Calculations on SrSiF6 (space group R-3m) with r2SCAN+rVV10 yield a mass per unit volume of 4.17 g/cc, an energy relative to competing phases of -131 meV/atom and a cohesive energy of 5.37 eV per atom. With DFT-r2SCAN, we obtain for Cr2Fe5Li5O12 (space group C2) a mass per unit volume of 4.75 g/cc and a cohesive energy of 4.98 eV per atom. With r2SCAN+DMFT at 600 K, we obtain for MnGa2Se4 (space group I-4) a magnetic-ion contribution to the states at the poorer edge of the DMFT gap (0 if there is no gap or a wide band sets it) of 0.00 %. Calculations on AlRuCoTi (space group F-43m) with DFT-r2SCAN yield a direction-averaged CLTE at 300 K (full QHA with r2SCAN) of 7.1 ppm/°C and a fraction of the positive contribution to thermal expansion canceled by modes with negative Grüneisen parameters at 300 K (r2SCAN) of 0.00 %. Calculations on the chalcopyrite AlLiTe2 (110) surface with r2SCAN+rVV10 yield a γ_surf of 0.49 J/m². Calculations on FeMnBiSrO6 (space group R3) with DFT-HSE06 yield a theoretical minimum direct band gap of 3.07 eV. With r2SCAN+rVV10, we obtain for double perovskite InAgCs2F6 (space group Fm-3m) a cell volume per atom of 18.1 Å³/atom. With the RPA on formation and cohesion (on r2SCAN's orbitals), we obtain for Al3FeTc2 (space group Pmmm) a RPA cohesive energy of 4.82 eV per atom and an E_f (RPA) of -0.194 eV per atom. Calculations on CdTi2C MAX phase with DFT-r2SCAN yield a magnetic moment of 0.00 μB per atom. Calculations on the V6GeP (211) surface (space group Pm-3) with DFT-r2SCAN yield a γ_surf of 2.42 J/m². Calculations on CuFeO(PO4) (space group Pnma) with DFT-r2SCAN yield an energy by which the lowest altermagnetic ordering is favored over its best non-AM competitor of -20.6 meV per magnetic atom. Calculations on NbInO3 (space group Fd-3m) with DFT-r2SCAN yield a magnetic moment of 0.00 μB per atom. With DFT-r2SCAN, we obtain for the (023) surface of Ba4AsS2 (space group Cmcm) a γ_surf of 0.40 J/m². Calculations on Zr2S3 (space group C2/m) with DFT-r2SCAN yield a cell volume per atom of 20.5 Å³/atom. Calculations on Co2P5O16 (space group P2/c) with r2SCAN+U (remark: the magnetic order is undecided) yield a magnetic moment of 0.04 μB per atom. With DFT-r2SCAN, we obtain for IrSb2 (space group P21/c) a cell volume per atom of 22.4 Å³/atom. Calculations on Hg3CdS4 (space group I-42m) with DFT-HSE06 yield a theoretical band gap of 0.82 eV. Calculations on BeMgSi2P4 (space group I-4) with diffusion Monte Carlo on cohesion (with LDA's fixed nodes, against r2SCAN) yield a DMC correction to the cohesive energy of -0.05 eV per atom. Calculations on Mn13Ge2 (space group P-1) with DFT-r2SCAN yield a mass per unit volume of 6.43 g/cc, an energy relative to competing phases of 51 meV/atom, a cohesive energy of 3.35 eV per atom and a D(E_F) of 0.52 per eV per atom. With DFT-r2SCAN, we obtain for HfNb2C2 (space group Immm) a theoretical band gap of 0.00 eV. With r2SCANh, we obtain for MnTe (space group F-43m) a theoretical band gap of 2.84 eV. Measurements on MnTe (zincblende, F-43m) find a band gap of 3.18 eV (film, 10 K). Calculations on CrMg3O6 (space group R-3) with DFT-r2SCAN yield a shear modulus G of 76 GPa and an elastic modulus of 196 GPa. With DFT-r2SCAN, we obtain for ScFe3B2 (space group P6/mmm) (remark: the magnetic order is undecided) a magnetic moment of 0.78 μB per atom. With DFT-r2SCAN, we obtain for Ti2ScN2 (space group C2/m) a bulk modulus of 187 GPa.